| compound | space group | method | result |
|---|---|---|---|
| magnesium hafnium zirconium nitride MgHf2Zr3N6 | #12 | r2SCAN | daylight through a 10 nm film 67 %; width of hyperbolic range 0.00 eV; mean interband ε2 from 800 to 2500 nm 23 |
| Ba-Mg-Ga compound BaMg2Ga2 | #139 | r2SCAN | wavelength (dip in reflectance) 400 nm; reflectance (dip in reflectance) 42 % |
| SnSc4SbTe2 | #10 | r2SCAN+rVV10 | electrons per atom (filled shells, Sb 5s) 1.6; band centre from the Fermi level (filled shells, Sb 5s) -10.01 eV; electrons per atom (filled shells, Sb 5p) 4.0; band centre from the Fermi level (filled shells, Sb 5p) -3.04 eV; electrons per atom (filled shells, Te 5s) 1.7; band centre from the Fermi level (filled shells, Te 5s) -12.56 eV |
| lead bismuth selenide Pb5Bi2Se8 | #164 | r2SCAN+rVV10 | mean Bader charge (Pb) 0.94 e; mean Bader charge (Bi) 1.11 e; mean Bader charge (Se) -0.87 e |
| niobium aluminum antimonide Nb12Al3Sb | #47 | r2SCAN | absorption of a small sphere in water (400 to 700 nm) 11 μm²/μm³; absorption of a small sphere in water (700 to 1350 nm) 4.4 μm²/μm³ |
| barium silver gallium germanide BaAg2GaGe | #129 | r2SCAN | electrons per atom (filled shells, Ga 4p) 2.4; band centre from the Fermi level (filled shells, Ga 4p) -2.40 eV; electrons per atom (filled shells, Ge 4s) 1.7; band centre from the Fermi level (filled shells, Ge 4s) -8.21 eV; electrons per atom (filled shells, Ge 4p) 3.5; band centre from the Fermi level (filled shells, Ge 4p) -2.08 eV |
| ordered ZrGa0.5Al1.5 | #166 | r2SCAN | unscreened plasma energy of free electrons 1.97 eV; lowest plasmon 16.44 eV; sunlight absorbed by an opaque piece 43 %; daylight through a 10 nm film 18 %; width of hyperbolic range 0.00 eV; mean interband ε2 from 800 to 2500 nm 37 |
| C5H10ClNO | P212121 | r2SCAN+rVV10 | electrons per atom (filled shells, C 2p) 2.8; band centre from the valence band top (filled shells, C 2p) -4.61 eV; electrons per atom (filled shells, H 1s) 0.6; band centre from the valence band top (filled shells, H 1s) -4.66 eV; electrons per atom (filled shells, O 2p) 4.6; band centre from the valence band top (filled shells, O 2p) -4.92 eV |
| CuAuSeS3 | P21/m | r2SCAN shifted to the HSE06 gap | theoretical onset above band gap 0.51 eV; onset of direct absorption at 10 per μm 1.75 eV; direct absorption at 589 nm 29 per μm; efficiency of an ideal solar cell 0.5 μm thick by direct absorption 18.4 % |
| Sr2VO9P2 | #9 | r2SCAN+U | site moments (V) 0.75 μB |
| DySI | Pmmn | r2SCAN+rVV10 | nearest neighbours (Dy–S) 2.70 Å; nearest neighbours (Dy–I) 3.03 Å |
| C11H11CdN3O8 | #2 | r2SCAN + SOC | valence spin splitting 0.00 meV; valence spin splitting coefficient α 0.00 eV Å; conduction spin splitting 0.00 meV; conduction spin splitting coefficient α 0.00 eV Å |
| Mg-Pt-Au-Ga compound Mg3Pt2AuGa3 | #189 | r2SCAN | shear modulus 35.0 GPa; Young's modulus 93.6 GPa; Poisson ratio 0.34; density 9.49 g/cm³; hydrostatic bulk modulus 83.8 GPa; universal anisotropy index 2.4 |
| Pd3NiTiHf2As4 | #6 | r2SCAN | energy of formation -0.80 eV per atom |
| Sc3O3Se | R-3 | r2SCAN | electrons per atom (filled shells, Sc 3d) 1.3; band centre from the valence band top (filled shells, Sc 3d) -4.96 eV; electrons per atom (filled shells, O 2p) 5.0; band centre from the valence band top (filled shells, O 2p) -5.84 eV; electrons per atom (filled shells, Se 4p) 4.8; band centre from the valence band top (filled shells, Se 4p) -3.95 eV |
| scandium gallium oxide Sc3GaO | #15 | r2SCAN | elastic constant (C46) 10.5 GPa |
| yttrium gold aluminum silicide Y2AuAl6Si4 | #166 | r2SCAN | colour CIELAB (L*) 75; colour CIELAB (a*) 2; colour CIELAB (b*) 2; colour CIELAB (C*) 2 |
| KRbGeSe3 | #2 | r2SCAN+rVV10 shifted to the HSE06 gap | theoretical onset above band gap 0.26 eV; onset of direct absorption at 10 per μm 3.43 eV; direct absorption at 589 nm 0.00 per μm; efficiency of an ideal solar cell 0.5 μm thick by direct absorption 6.7 % |
| hafnium tin oxide HfSnO3 | #148 | r2SCAN+rVV10 | bulk over shear modulus 1.62; longitudinal sound speed 3.34 km/s; transverse sound speed 1.95 km/s; mean sound speed 2.16 km/s; Debye temperature 250 K; minimum lattice thermal conductivity 0.61 W/(m K) |
| Ca-Mg-Zn-Ga compound CaMgZnGa | #216 | r2SCAN | unscreened plasma energy of free electrons 6.20 eV; lowest plasmon 12.62 eV; interband onset 0.37 eV; plasmonic quality −ε1/ε2 at 633 nm 1.2; sunlight absorbed by an opaque piece 26 %; daylight through a 10 nm film 26 % |
| dinitrogen tetraoxide | #14 | r2SCAN+rVV10 shifted to the HSE06 gap | onset of direct absorption at 1 per μm 4.49 eV; theoretical onset above band gap 0.28 eV; onset of direct absorption at 10 per μm 5.07 eV; direct absorption at 589 nm 0.00 per μm; efficiency of an ideal solar cell 0.5 μm thick by direct absorption 0.0 % |
| magnesium manganese tantalum oxide Mg2MnTaO6 | #11 | r2SCAN+U | volume 10.4 Å³ per atom |
| W-Mo-Al compound W2MoAl8 | #12 | r2SCAN | theoretical band gap with spin-orbit coupling 0.00 eV |
| Ba-Ni-In compound BaNiIn2 | #63 | r2SCAN | plasma frequency 3.51 eV; rms Fermi velocity 4.82 ×10⁵ m/s; resistivity times mean free path 20.2 ×10⁻¹⁶ Ω m²; lowest plasma frequency 3.03 eV; highest plasma frequency 3.82 eV; resistivity times mean free path along best axis 17.6 ×10⁻¹⁶ Ω m² |